crystal, case, theory, remark, result
Mo in place of one Nb atom 4.6 Å below the Nb(110) surface, -, r2SCAN+rVV10 on rescaled rev-vdW-DF2 geometries, the same calculation in rev-vdW-DF2 missed its lab check on pure metals, reaction energy ΔE for host + Mo(s) → Mo-substituted host + Nb(s) -0.28 eV
Al/Co-terminated CoAl(110) with one Co atom 2.1 Å below the surface replaced by Zn, -, BEEF-vdW on rescaled rev-vdW-DF2 geometries, the same calculation in rev-vdW-DF2 missed its lab check on pure metals, E_f(Zn_Co) vs. solid Zn and FM bulk Co 1.13 eV; segregation energy E_seg with respect to the same type of site at a depth of 4.1 Å (negative if this site is favoured) -0.61 eV
N in place of one Mo atom 1.2 Å below the Si-terminated hexagonal MoSi2(10-11) surface, N relaxes off the site, BEEF-vdW on rescaled rev-vdW-DF2 geometries, the same calculation in rev-vdW-DF2 missed its lab check on pure metals, "energy change on replacing one molybdenum atom with nitrogen drawn from gaseous NH3 less 3/2 H2, the removed atom going to solid molybdenum 1.87 eV; segregation energy E_seg with respect to the same type of site at a depth of 4.6 Å (negative if this site is favoured) -2.81 eV"
substitutional Cl on the Si site 0.6 Å below the Ni-terminated δ-Ni2Si(100) surface, "axis convention b < a < c, Cl relaxes away from the substitutional site", BEEF-vdW on rescaled rev-vdW-DF2 geometries, the same calculation in rev-vdW-DF2 missed its lab check on pure metals; the clean slab may be magnetic, "substitution energy of Cl for Si (Cl referenced to gas-phase HCl minus ½ H2, Si to solid Si) 0.71 eV"
S substituting for one Mo atom 4.0 Å beneath the stepped Mo(321) surface, -, rev-vdW-DF2, this method missed its lab check on pure metals, "reaction energy for substituting S for Mo, consuming H2S(g) and releasing H2(g) and Mo(s) 1.11 eV"
Ru substituting for one Ta atom at a depth of 2.2 Å in Ta(110), -, r2SCAN+rVV10 on rescaled rev-vdW-DF2 geometries, the same calculation in rev-vdW-DF2 missed its lab check on pure metals, reaction energy ΔE for host + Ru(s) → Ru-substituted host + Ta(s) -0.96 eV; segregation energy E_seg with respect to the same type of site at a depth of 4.6 Å (negative if this site is favoured) 0.32 eV
CsCl-type RuSi(110) slab with one W-for-Ru substitution 2.2 Å below its Ru/Si-terminated surface, -, rev-vdW-DF2, this method missed its lab check on pure metals, reaction energy ΔE for host + W(s) → W-substituted host + Ru(s) 2.10 eV; segregation energy E_seg with respect to the same type of site at a depth of 4.2 Å (negative if this site is favoured) 0.33 eV
Si-terminated ZrSi2(021) slab with Cu substituted at one Si site 5.6 Å below the surface, axes c < a < b, BEEF-vdW on rescaled rev-vdW-DF2 geometries, "the same calculation in rev-vdW-DF2 missed its lab check on pure metals; run without spin, though it may be magnetic", reaction energy ΔE for host + Cu(s) → Cu-substituted host + Si(s) 0.91 eV
Si-terminated NiSi2(111) slab with O substituted at one Si site 1.4 Å below the surface, O shifts off the site during geometry optimization, RPBE on rescaled rev-vdW-DF2 geometries, "the same calculation in rev-vdW-DF2 missed its lab check on pure metals; metastable, as the impurity lies lower away from the site", "reaction energy for substituting O for Si, consuming H2O(g) and releasing H2(g) and Si(s) 1.99 eV; segregation energy E_seg with respect to the same type of site at a depth of 4.6 Å (negative if this site is favoured) 0.05 eV"
one F atom filling a single Si vacancy 3.4 Å beneath the Si/Ti-terminated (210) facet of TiSi, axes b < c < a, rev-vdW-DF2, this method missed its lab check on pure metals, "substitution energy of F for Si (F referenced to gas-phase HF minus ½ H2, Si to solid Si) 1.22 eV; segregation energy E_seg with respect to the same type of site at a depth of 5.0 Å (negative if this site is favoured) -0.19 eV"
As-substituted RuAl(110) (one Al replaced in the terminating Al/Ru plane), -, r2SCAN+rVV10 on rescaled rev-vdW-DF2 geometries, the same calculation in rev-vdW-DF2 missed its lab check on pure metals; the slab may have a lower magnetic state, "energy change on replacing one aluminum atom with arsenic drawn from gaseous AsH3 less 3/2 H2, the removed atom going to solid aluminum -1.01 eV; segregation energy E_seg with respect to the same type of site at a depth of 4.2 Å (negative if this site is favoured) -0.95 eV"
substitutional Sb at the Ta site 0.8 Å below the Si-terminated TaSi2(10-12) surface, Sb shifts off the site during geometry optimization, BEEF-vdW on rescaled rev-vdW-DF2 geometries, "the same calculation in rev-vdW-DF2 missed its lab check on pure metals; metastable, as the impurity lies lower away from the site", "energy change on replacing one tantalum atom with antimony drawn from gaseous SbH3 less 3/2 H2, the removed atom going to solid tantalum 0.44 eV"
substitutional Br on the Ti site 4.5 Å below the Si-terminated C49-TiSi2(021) surface, "axes a < c < b, Br relaxes off the site", rev-vdW-DF2, "this method missed its lab check on pure metals; the real surface would probably be partly covered by its own adatoms; metastable, as a structure with a displaced host atom lies over 1 eV lower", "substitution energy of Br for Ti (Br referenced to gas-phase HBr minus ½ H2, Ti to solid Ti) 6.38 eV"
Pd(100) with one top-layer Pd atom replaced by Sn, -, BEEF-vdW on rescaled rev-vdW-DF2 geometries, the same calculation in rev-vdW-DF2 missed its lab check on pure metals, Sn-for-Pd substitution energy vs. α-Sn(s) and Pd(s) -2.36 eV; segregation energy E_seg with respect to the same type of site at a depth of 3.9 Å (negative if this site is favoured) -0.11 eV
substitutional Zn at the Pt site 1.0 Å below the Si-terminated PtSi(011) surface, "axis convention b < a < c, Zn relaxes away from the substitutional site", rev-vdW-DF2, this method missed its lab check on pure metals, reaction energy ΔE for host + Zn(s) → Zn-substituted host + Pt(s) 1.37 eV; segregation energy E_seg with respect to the same type of site at a depth of 4.0 Å (negative if this site is favoured) -0.67 eV
Al/Ni-terminated NiAl(110) with one Ni atom 0.2 Å below the surface replaced by In, In shifts off the site during geometry optimization, r2SCAN+rVV10 on rescaled rev-vdW-DF2 geometries, the same calculation in rev-vdW-DF2 missed its lab check on pure metals, "In-for-Ni substitutional energy with μ(In) = E(InH3, gas) − (3/2)E(H2, gas) and μ(Ni) = E(FM bulk Ni) per atom -1.81 eV; segregation energy E_seg with respect to the same type of site at a depth of 4.2 Å (negative if this site is favoured) -3.08 eV"